Crystal  Symmetry  Theory  Volume [Å³ per atom]
NaAsF6  R-3  PET-MAD-S 1.6 (machine-learned potential)  13.4